Q: What does CCSD(T)//ωB97X-D3(BJ) give for the gas-phase ion-pair formation e⁻ + InMe3(NHMe2) → InMe3⁻ + HNMe2⁺ + e⁻ (remark: not checked against measurements)?
A: The thermochemical reaction threshold ΔE(0 K) is 8.88 eV.